Computed values

When Mn_Cr in CrCo₃ in Pm-3m (1 of 8 replaced) is calculated with PBEsol, the D(E) averaged from about 0.4 eV below to about 0.4 eV above EF is 1.268 states/eV per atom, the total magnetization of the cell is 0.038 μB and the largest single-site spin moment (m_max) is 2.422 μB.
When Vac_Ag (q = 0) (6-fold site) in Ti₃Ag₃S₈ in R-3m (calculated in a cell of 28 atoms) is calculated with HSE06, the D(E) averaged from about 0.4 eV below to about 0.4 eV above EF is 0.176 states/eV per atom.
We ran r²SCAN on Br_S (4-fold site) in Rh₃S₈ in R-3 (1 of 24 replaced) and found that its D(E) averaged from about 0.4 eV below to about 0.4 eV above EF is 0.255 states/eV per atom.
When RhCu in I41/amd is calculated with r²SCAN, the D(E) averaged from about 0.4 eV below to about 0.4 eV above EF is 1.122 states/eV per atom.
We ran r2SCAN+rVV10 on Vac_Sn (q = 0) (site 1 of 3) in Ca₂AgZn₃Sn₄ in P-4m2 (calculated in a cell of 30 atoms) (remark: doubtful: a label or description may not fit the structure that was computed) and found that its D(E) averaged from about 0.4 eV below to about 0.4 eV above EF is 0.327 states/eV per atom.
When a neutral Sr vacancy (next to 6 Au, 3 Ga and 3 Mg) in Sr3Mg2Au4Ga2 in P-3m1 (44-atom cell) is calculated with SCAN+rVV10, the D(E) averaged from about 0.4 eV below to about 0.4 eV above EF is 0.465 states/eV per atom.
We ran OFR2 on Ga substituting for Al (site 2 of 2) in La9Al3N2 in P-3m1 (1 in 6) and found that its D(E) averaged from about 0.4 eV below to about 0.4 eV above EF is 0.885 states/eV per atom.
We ran r2SCAN+SOC on Sb_Sc in ScZrN₂ in P4/mmm (1 of 8 replaced) and found that its D(E) averaged from about 0.4 eV below to about 0.4 eV above EF is 0.220 states/eV per atom.
When Nb₂Si₃C₅ in P3m1 is calculated with HSE06, the D(E) averaged from about 0.4 eV below to about 0.4 eV above EF is 0.260 states/eV per atom.
When a neutral Al-on-Ge antisite in FeAlGe in I4mm (27-atom cell) is calculated with r²SCAN (remark: doubtful: the average over energy may be far from the value at the Fermi level itself, and can even change the other way), the D(E) averaged from about 0.4 eV below to about 0.4 eV above EF is 0.163 states/eV per atom and the spin polarisation in the vicinity of the Fermi level is 83.62 %.
When Cu_Fe in TiNbFe₄ in F-43m (1 of 16 replaced) is calculated with PBEsol, the D(E) averaged from about 0.4 eV below to about 0.4 eV above EF is 1.226 states/eV per atom, the spin polarisation in the vicinity of the Fermi level is -6.42 %, the total magnetization of the cell is 13.99 μB and the largest single-site spin moment (m_max) is 1.297 μB.
We ran HISS on Vac_La (q = 0) in LaYP₂ in R-3m (calculated in a cell of 28 atoms) and found that its D(E) averaged from about 0.4 eV below to about 0.4 eV above EF is 0.323 states/eV per atom.